LAK + Boltzmann transport with a constant mean free path predicts that Pb (Fm-3m) (r2SCAN structure) (remark: the same calculation in r2SCAN missed its lab check; the mean Hall coefficient's sign depends on the scattering that is assumed) has an ordinary weak-field Hall coefficient at 295 K (negative if electron-like) of -0.327 ×10⁻¹⁰ m³/C.